Simulation summary

restructured a-Si₃N₄ with NH₂ and NH groups after substituting F for 3.4 NH₂ groups per nm², in-plane supercell area: 1.16 nm2
functional: r2SCAN+rVV10
remark: from a provisional projection; one patch of a glass that a learned potential made
initial-state average ICOHP of the back bonds to N left unbroken, for surface Si that gains 1 added F neighbors: -7.82 eV
ICOHP_avg,after of retained Si–N back bonds for surface Si coordinated by 1 added F: -8.05 eV

AlN(10-10), with one NH2 on each top Al and one H on each top N, after adsorbing 8.6 HF per nm², 0.93 nm² cell
functional: r2SCAN+rVV10
remark: a rebuilt layer, which a real surface needn't reach; from a provisional projection
initial-state average ICOHP of the back bonds to N left unbroken, for surface Al that gains 1 added F neighbors: -5.41 eV
ICOHP_avg,after of retained Al–N back bonds for surface Al coordinated by 1 added F: -5.56 eV